{"compound": "RbMgAuTe2", "space_group": "I-4m2", "method": "DFT-PBEsol", "average volume per atom [Å^3/atom]": 30.0}
{"compound": "AlPd3", "space_group": "Pm-3m", "method": "DFT-r2SCAN", "average volume per atom [Å^3/atom]": 14.5}
{"compound": "Cl4Rb2S", "space_group": "I4/mmm", "method": "rSCAN", "average volume per atom [Å^3/atom]": 32.4}
{"compound": "Sr2AlNbO6", "space_group": "Fm-3m", "system": "+1.2% uniaxial strain along [111]", "method": "PET-OMAD-S (machine-learned potential)", "average volume per atom [Å^3/atom]": 11.8}
{"compound": "AsGa2In8PSb8", "space_group": "C222", "method": "DFT-r2SCAN", "average volume per atom [Å^3/atom]": 32.2}
{"compound": "BiSb2Te3", "space_group": "P-3m1", "method": "SCAN+rVV10", "average volume per atom [Å^3/atom]": 32.3}
{"compound": "Pd4NiAuSn2", "space_group": "Pmmm", "method": "DFT-r2SCAN", "average volume per atom [Å^3/atom]": 15.9}
{"compound": "Cu4KS3", "space_group": "P4/mmm", "system": "under biaxial strain of -2% in the (001) plane", "method": "DFT-r2SCAN", "average volume per atom [Å^3/atom]": 17.0}
{"compound": "Pb3S2Sn3Te4", "space_group": "Pm", "system": "-1% uniaxial deformation along [100]", "method": "DFT-HSE06", "average volume per atom [Å^3/atom]": 31.1}
{"compound": "In6O12SSr4", "space_group": "I-43m", "method": "SCAN+rVV10", "average volume per atom [Å^3/atom]": 22.1}
{"compound": "RbIBr2", "space_group": "R-3m", "method": "DFT-PBEsol", "average volume per atom [Å^3/atom]": 53.1}
{"compound": "CuPt2", "space_group": "Fd-3m", "method": "PET-OMAD-S (machine-learned potential)", "average volume per atom [Å^3/atom]": 15.9}